Simulation summary

A neutral H interstitial in HfZrTi2S8 (P3m1) (36-atom cell) was studied in HSE, where its calculated widest gap near the Fermi level equals 0.506 eV and its calculated gap between filled and empty levels equals 0.000 eV.
Within HSEsol, the (110) chalcopyrite magnesium silicon arsenide surface (6.3 Å thick film) is found to have an electron affinity of 4.6 eV.